Simulation summary

crystal  symmetry  system  method  result
zinc-blende InP  F-43m  Be on In's site next to S on P's site, charge 0, C3v symmetry, local vibrational mode: the 3rd highest of 6, mostly of atoms other than the defect's Be, 2-fold degenerate, in a phonon gap  r²SCAN  fraction of the mode's kinetic energy on one S atom 2.41 Å from the defect Be atom 0.26; largest single-atom fractional contribution to the mode kinetic energy among the 3 P neighbors 2.25 Å away from the Be of the defect 0.17; kinetic energy fraction of the mode localized on the 2nd largest contributor of the 3 P neighbors at 2.25 Å from the defect Be 0.16; 3rd highest kinetic energy distribution (KED) fraction among the 3 phosphorus atoms 2.25 Å from the defect's beryllium 0.15; kinetic energy distribution (KED) fraction for the Be atom in the defect 0.07
hexagonal gallium mononitride  -  boron dopant on a gallium site adjacent to a phosphorus dopant on a nitrogen site, charge 0, Cs symmetry, local vibrational mode: the 3rd highest of 7, mostly of atoms other than the defect's B, in a phonon gap  r²SCAN  kinetic energy fraction of the mode localized on a P neighbor at 1.96 Å from the defect B 0.57; proportion of the vibrational mode's kinetic energy carried by an N neighbour 1.64 Å away from the B of the defect (greater share of 2 such neighbours) 0.08; fraction of the mode's kinetic energy on one N atom 1.65 Å from the defect B atom 0.07; fraction of the mode's kinetic energy on a nearby Ga atom (larger contribution of 2 such atoms) 0.07; fraction of the mode's kinetic energy on a nearby Ga atom (smaller contribution of 2 such atoms) 0.07; fraction of the mode's kinetic energy on an N atom 1.64 Å from the defect's B (smaller fraction of 2 such atoms) 0.05